| formula | space group | system | theory | directionally averaged hole effective mass (harmonic mean) [m_0] | experiment |
|---|---|---|---|---|---|
| Sc3YGaN5 | Cm, #8 | - | DFT-PBE | 0.477 | - |
| 18R-ZnS | - | - | DFT-PBEsol | 0.386 | ZnS (phase not stated): hole mass 0.58 m_e |
| Cd2TeSe | P-4m2, #115 | - | DFT-PBEsol | 0.120 | - |
| CdZnNbVO7 | P1, #1 | -3% biaxial strain parallel to (001), zero out-of-plane strain | r2SCAN+rVV10 | 2.698 | - |